Calculated properties

When In₅Rh₆La (Cmmm, no. 65) is calculated with MACE-MPA-0 (machine-learned potential), the lowest zone-center optical phonon frequency (negative if imaginary) is 74.39 1/cm.